CdP2SnS6 (space group R-3), sheet, 1 layer by PBE+D2 (remark: doubtful: it includes the strain energy of another functional's geometry) -> ΔHf -0.4 eV per atom
hexagonal ordered W₀.₅Mo₀.₅N (space group P6₃/mmc), Mo_W⁰ center, calculated in a cell of 32 atoms by DFT (PBEsol) -> average nearest-neighbor outward relaxation at the defect site 0.006 Å, largest displacement of a host atom 0.010 Å
6H-SiC (space group P63mc), neutral C-on-Si antisite (site 2 of 3), 48-atom cell by DFT (PBEsol) -> average nearest-neighbor outward relaxation at the defect site -0.194 Å, largest displacement of a host atom 0.220 Å
(112̄0)-oriented hexagonal ordered Hf₀.₅Zr₀.₅N surface (space group P6̄m2), film thickness 7.9 Å by vdW-DF-cx (remark: doubtful: it includes the strain energy of another functional's geometry) -> surface energy γ 3.2 J m⁻²
(1 0 0)-oriented orthorhombic AlAg₃ surface (space group Pmmn), film thickness 9.2 Å by DFT (PBEsol) -> work function Φ 4.7 eV
monoclinic ordered Hf₀.₈Zr₀.₂Se₂ (space group C2/m), nanosheet, layer count 1 by LAK -> ionisation energy 6.0 eV
monoclinic SiGeCOS (space group Cc) by MACE-MPA-0 (machine-learned potential) -> G_VRH 32.01 GPa, VRH-averaged elastic modulus E 77.93 GPa, highest Gamma-point phonon wavenumber of the calculated cell 809.0 cm⁻¹, mixing enthalpy with respect to Cc Ge₂COS and Cc Si₂COS -12.74 meV atom⁻¹, ν (Hill average) 0.217, longitudinal sound speed in the polycrystalline material 5.334 km s⁻¹
trigonal AlGaNAs (space group P3m1) by PBE+D2 -> mean density of states in a window of roughly ±0.4 eV centred on EF 0.086 states/eV per atom
InSb (space group P3m1), Al substituting for In, 1 in 18 by DFT (PBE) -> a-axis lattice constant 4.665 Å, cell length c 7.683 Å, average bond length at the dopant site (4 nearest neighbors) 2.735 Å, volume change per atom -1.048 %
Cd2Ti3O8 (space group R-3m) by DFT (PBEsol) -> cell volume per atom 13 Å³ per atom
NiPtCoMn, (110)-oriented slab, film thickness ~8 Å, plane indexed on the ordered lattice, Cu replacing the outermost Mn atoms by DFT (r2SCAN) -> theoretical electronic band gap 0.0 eV
MgPd, (110) film, about 9 Å thick by DFT (LDA) (remark: doubtful) -> mean density of states in a window of roughly ±0.2 eV centred on EF 0.426 states/eV per atom